- tetragonal BaYPb (P4/nmm, No. 129): PBE calculated density 6.18 g cm⁻³, energy above the convex hull of competing phases 56 meV/atom, E_coh per atom 3.49 eV atom⁻¹, D(EF) 0.35 per eV per atom
- tetragonal CaCuSb (P4/nmm, No. 129): r²SCAN calculated density 5.45 g cm⁻³, energy above the convex hull of competing phases 56 meV/atom, E_coh per atom 3.58 eV atom⁻¹, D(EF) 0.09 per eV per atom
- orthorhombic PuFeC2 (Amm2, No. 38): r²SCAN largest local moment 4.69 μB, spontaneous magnetization 0.87 T, spin polarization ratio at the Fermi energy (absolute value) 62 %
- Be(NH2)2 (I-42d): r²SCAN computed bandgap 4.10 eV